Simulation summary

Compound & Space group & Case & Method & Remark & Result & lab value \\
\hline
Ag2 Ge1 Mg1 Se4 & C2 & - & LDA & - & mean electron effective mass 0.07 m_e & - \\
Co3 Ru2 & Immm & - & r²SCAN+rVV10 & - & net magnetic moment 1.26 μB/atom & - \\
NbS & P3m1 & Cr substituting for Nb, 1 in 18 & r2SCAN & - & density of states within about 0.4 eV of the Fermi level 0.555 states/eV per atom; spin polarisation near the Fermi level -1.45 %; net spin moment of the cell 3.519 μB; largest spin moment on one atom 3.445 μB & - \\
O9 Te4 & R-3 & - & r²SCAN+rVV10 & - & lattice constant a 9.327 Å; lattice constant c 14.47 Å & a = 9.32, c = 14.486 Å (single crystal, X-ray diffraction) \\
Co3 Ni2 Pd1 & P4/mmm & (110) surface plane, 5.3 Å thick layer & PBEsol+DMFT & - & calculated band gap 0.00 eV & - \\
As2 S6 Sn3 & P-3 & (10-11) surface plane, 4.4 Å thick layer & r2SCAN & - & surface energy 0.18 J/m2 & - \\
ordered Ga0.4Al0.6P & C2 & (100) surface plane, 17.3 Å thick layer & HSE03 & - & calculated band gap 1.05 eV & - \\
Cu1 Gd1 O3 & Pnma & (100) surface plane, 12.5 Å thick layer & HSE06 & - & ionization energy 6.68 eV & - \\
Co5 Cu2 & R-3m & - & r²SCAN+rVV10 & - & net magnetic moment 1.27 μB/atom & - \\
Au1 Br3 K1 & C2/m & (100) surface plane, 16.2 Å thick layer & HSE06 & - & calculated smallest direct gap 1.156 eV & - \\
ordered LaAs0.5Sb0.375P0.125 & I4/mmm & - & PET-MAD-S 1.6 (machine-learned potential) & - & bulk modulus 56 GPa & - \\
Br4 Cs5 H1 & I4/mmm & (110) surface plane, 10.7 Å thick layer & HSE06 & - & distance between the film's outermost nuclei 7.314 Å; shortest distance between two atoms 3.099 Å & - \\
Ca2 Mg1 Ni2 & Immm & - & PBEsol & - & density of states within about 0.2 eV of the Fermi level 0.489 states/eV per atom; shear modulus (Hill average) 27.24 GPa; Young's modulus (Hill average) 69.65 GPa; Poisson's ratio (Hill average) 0.278; longitudinal speed of sound in a polycrystal 4.941 km/s; transverse speed of sound in a polycrystal 2.738 km/s & - \\
Ag7 Al1 & P-1 & neutral silver interstitial, simulation box of 24 atoms & PBEsol & - & density of states within about 0.4 eV of the Fermi level 0.259 states/eV per atom & - \\
Al5 Nb1 Ru1 Ti1 & P4/mmm & - & PET-OMAD-S (machine-learned potential) & - & volume 15.1 Å³/atom & - \\
ScMnFe4 & F-43m & neutral Sc-on-Fe antisite, 24-atom cell & PBEsol & - & density of states within about 0.4 eV of the Fermi level 1.091 states/eV per atom; spin polarisation near the Fermi level 24.29 %; net spin moment of the cell 33.41 μB; largest spin moment on one atom 3.169 μB & - \\
ordered Cd0.625Hg0.375Te & P-4 & neutral cadmium-site vacancy (site 1 of 4), 32-atom supercell, elemental reference states & PET-MAD-S 1.6+D3(BJ) (machine-learned potential) & - & formation energy 2.18 eV & - \\
Co6 Ge4 Sc1 Si2 & P6/mmm & (10-11) surface plane, 11.2 Å thick layer & HSE06 & - & work function 4.98 eV & - \\
Mg2SeI2 & R-3m & sheet, 3 layers & optB88-vdW & - & electron affinity 3.49 eV & - \\
Cs2 Sb1 Tl1 & Imm2 & (100) surface plane, 9.2 Å thick layer & r2SCAN & - & surface energy 0.22 J/m2 & - \\
In1 Li1 Se2 & I41/amd & selenium-site antimony, 1/16 substitution & PBEsol & - & substitution energy 2.02 eV & - \\
Bi1 Sb1 Se1 Te2 & - & antimony-site phosphorus in a sheet, 1/7 substitution & HSE06 & doubtful & ionization energy 5.55 eV & - \\
Cr1 W5 & C2/m & (110) surface plane, 8.9 Å thick layer & PBEsol & - & density of states within about 0.2 eV of the Fermi level 0.812 states/eV per atom & - \\
Cu1 Ga1 La1 Mg1 & F-43m & neutral gallium-site vacancy, 32-atom supercell, elemental reference states & HSE06 & doubtful: it includes the strain energy of another functional's geometry & formation energy 1.20 eV & - \\